Compound	Space group	Theory	Volume [Å³ per atom]
orthorhombic Ba5CaAs6	Amm2	r2SCAN	35